Simulation summary

r2SCAN+U run on Ga2Mn5O8 (I-42m, #121) finished: bulk modulus = 87 GPa
r2SCAN+rVV10 run on MgSb2Sn2 (Cmc2_1, #36) finished: volume = 28.5 Å³ per atom
DFT-PBEsol run on La3Ru7 (Pnma, #62) finished: volume = 18.3 Å³ per atom
r2SCAN+rVV10 run on HgMoSe2 (P-6m2, #187) finished: density = 8.00 g/cm³, energy above competing phases = 47 meV/atom, cohesive energy = 3.56 eV/atom
DFT-r2SCAN run on La2NiSi (Amm2, #38) finished: volume = 24.2 Å³ per atom
r2SCAN+U run on Mg4NiO5 (I4/m, #87) finished: volume = 9.2 Å³ per atom
r2SCAN+rVV10 run on GeSb2Se5 (P2/m) finished: density = 5.20 g/cm³, energy above competing phases = 48 meV/atom, cohesive energy = 3.14 eV/atom, states at Fermi level = 0.02 per eV per atom
r2SCAN+rVV10 run on PbS8Sn7 (R3, #146) finished: net magnetic moment = 0.00 μB per atom
DFT-PBEsol run on MoCo (P21/m), (10-1) surface finished: work function = 4.17 eV
DFT-r2SCAN run on Ge2La3Nb2 (P2/m, #10) finished: formation energy = -0.54 eV per atom
DFT-r2SCAN run on Ti2FeZn3 (P63/mmc) finished: largest atomic moment = 2.54 μB, magnetisation = 0.05 T, size of the spin polarisation at Fermi level = 9 %
optB86b-vdW run on Sb4Se3 (R-3m, #166) finished: computed band gap = 0.00 eV
r2SCAN+rVV10 run on RuSi (ruthenium monosilicide) (P6_3/mmc, #194) finished: density = 6.45 g/cm³, energy above competing phases = 665 meV/atom, cohesive energy = 5.76 eV/atom, states at Fermi level = 0.27 per eV per atom [experiment: RuSi (cubic, T^4, P213): density 8.3 g/cm³]
DFT-r2SCAN run on CN2Ti2V (Immm, #71) finished: density = 5.45 g/cm³, energy above competing phases = 47 meV/atom, cohesive energy = 6.66 eV/atom, states at Fermi level = 0.23 per eV per atom
r2SCAN+rVV10 run on BiO7RuTa (P1, #1), non-spin-polarized finished: density = 8.06 g/cm³, cohesive energy = 5.52 eV/atom, states at Fermi level = 0.496 per eV per atom
DFT-r2SCAN run on BaNbSe5Zr (P-1, #2) finished: volume = 29.2 Å³ per atom